Simulation summary

When ordered Mg0.5Zn0.5O (P3m1, No. 156) (+0.8% equibiaxial strain in (0001)) is calculated with rigid-ion Morse (force field) (remark: without LO-TO splitting), the highest zone-center phonon frequency is 631 cm⁻¹.

We ran WC on RbPbBr3 (Pm-3m, No. 221) (at the lattice parameters of RbCdBr3) (remark: doubtful: the gap is so narrow that the bands may be inverted) and found that its hole mass (harmonic mean over directions) is 0.022 m_e.

When TiNbN2 (C2/m, No. 12) is calculated with PET-OMAD-S (machine-learned potential), the volume is 9.9 Å³ per atom.

When HfMoO5 (Pm, No. 6) is calculated with PBEsol (remark: doubtful), the mean electron effective mass is 0.78 electron masses.

When Co2OS (R3m, No. 160) is calculated with SCAN, the density of states within about 0.2 eV of the Fermi level is 0.330 states/eV per atom, the mean Fermi velocity is 1.670 10⁵ m/s and the largest spin moment on one atom is 2.318 μB.

When a two-dimensional (2D) nanosheet of MgSn5O6 is calculated with PBEsol, the calculated smallest direct gap is 2.785 eV.

We ran PBEsol on δ-WN (P-6m2, No. 187) (remark: without LO-TO splitting) and found that its highest zone-center phonon frequency is 483 cm⁻¹.

When ordered CoGa0.5Al0.5 (P4/mmm, No. 123) (+1.6% biaxial strain in (100), no Poisson relaxation) is calculated with PBE, the mean distance to the nearest neighbour is 2.507 Å, the shortest distance from Co to its first shell of neighbours is 2.506 Å and the longest distance from Co to its first shell of neighbours is 2.511 Å.

When ordered Sn0.25Ge0.75O2 (C2/m, No. 12) is calculated with PBE, the lattice constant a is 9.097 Å, the lattice constant b is 5.996 Å, the lattice constant c is 4.582 Å, the density is 6.173 g/cm³, the mean distance to the nearest neighbour is 1.924 Å and the β of the conventional cell is 90.76 °.

We ran SCAN on Hf2Nb2CN3 (Pm, No. 6) (remark: doubtful: it includes the strain energy of another functional's geometry) and found that its formation energy is -1.41 eV per atom.

When ordered Mg0.75Zn0.25O (Pm-3m, No. 221) (+0.8% equibiaxial strain in (001)) is calculated with LDA, the volume is 9.4 Å³ per atom.

When BaSrAl7Ge (P4mm, No. 99) is calculated with PBE, the volume is 22.9 Å³ per atom.

When CoNi2Pd (P3m1) (on the lattice of CoNi2Cu) is calculated with LDA, the density of states within about 0.2 eV of the Fermi level is 1.266 states/eV per atom, the mean Fermi velocity is 2.800 10⁵ m/s, the spin polarisation near the Fermi level is -72.56 % and the largest spin moment on one atom is 1.760 μB.

When Ta2ZrC3 (I4/mmm) (on the lattice of Hf2ZrC3) is calculated with PBEsol, the density of states within about 0.2 eV of the Fermi level is 0.320 states/eV per atom, the Drude plasma energy (in the basal plane) is 6.251 eV, the resistivity times mean free path, ρλ (mean over directions) is 9.610 10⁻¹⁶ Ω m², the resistivity times mean free path, ρλ (in the basal plane) is 9.815 10⁻¹⁶ Ω m² and the resistivity times mean free path, ρλ (along c) is 9.226 10⁻¹⁶ Ω m².

When ZrNF (P42/mmc, No. 131) is calculated with PBEsol, the volume is 11.3 Å³ per atom.

Experiment gives BaH2 (distorted PbCl2 type, Pnma) a density of 4.15 g/cm³. When BaH2 (Fm-3m, No. 225) is calculated with r2SCAN, the density is 3.598 g/cm³, the mean distance to the nearest neighbour is 2.754 Å, the lattice constant a is 6.360 Å and the mean distance from the Ba site to its 8 nearest neighbours is 2.754 Å.